DFT results

formula; space group; functional; remark; formation energy [eV/atom]
Y4ScP5; I4/m; hybrid DFT (HSE06); doubtful: it includes the strain energy of another functional's geometry; -1.80
gallium antimonate (GaSbO4); P2/c; LAK; -; -1.94
Sc5PtAu4; P4/mmm; DFT (r2SCAN); -; -0.96
Cr2Cu5Ni; I4/mmm; DFT (r2SCAN); -; 0.14
Pt4Cu3; I4/mmm; DFT (PBEsol); -; -0.08
SrPt2PbGe; P4/nmm; r²SCAN+SOC; -; -0.70
GaAl4BSb6; P3m1; PET-OMAD-S (machine-learned potential); -; 0.05
Th2NAsO; P1; hybrid DFT (HSE06); -; -2.44
SrPtGa2Si; I4mm; DFT (LDA); doubtful: it includes the strain energy of another functional's geometry; -0.71
Zr6FeCd5; Immm; PET-OMat-S (machine-learned potential); -; -0.07
MgPb3S2SeTe; I4mm; DFT (PBEsol); -; -0.61
HfZr2Pt4Bi4; I-42m; WC; doubtful: it includes the strain energy of another functional's geometry; -0.67